Calculations on CoMn(PO4)2 (P21/m) (temp. 600 K) with r2SCAN+U yield a frequency below which heat is carried (50%) of 69 cm-1 and a frequency below which heat is carried (90%) of 205 cm-1. With r2SCAN+rVV10, we obtain for CdS (Pmmn) (temp. 300 K) a frequency below which heat is carried (50%) of 29 cm-1 and a frequency below which heat is carried (90%) of 95 cm-1. Calculations on LiSr3As2H (Pnma) (temp. 300 K) with DFT-r2SCAN yield a frequency below which heat is carried (50%) of 54 cm-1 and a frequency below which heat is carried (90%) of 111 cm-1. Calculations on NiGeF6 (P-31c) (temp. 300 K) with r2SCAN+U yield a frequency below which heat is carried (50%) of 64 cm-1 and a frequency below which heat is carried (90%) of 158 cm-1. With DFT-r2SCAN, we obtain for La2SiO4Se (Pbcm) (temp. 600 K) a frequency below which heat is carried (50%) of 58 cm-1 and a frequency below which heat is carried (90%) of 438 cm-1. Calculations on Nd3NiAlS7 (P63) (at 600 K) with DFT-r2SCAN yield a frequency below which heat is carried (50%) of 37 cm-1 and a frequency below which heat is carried (90%) of 85 cm-1. Calculations on CrIrF6 (R-3) (temp. 600 K) with r2SCAN+U yield a frequency below which heat is carried (50%) of 66 cm-1 and a frequency below which heat is carried (90%) of 166 cm-1. Calculations on FeOF (P42/m) (temp. 300 K) with r2SCAN+U yield a frequency below which heat is carried (50%) of 100 cm-1 and a frequency below which heat is carried (90%) of 226 cm-1.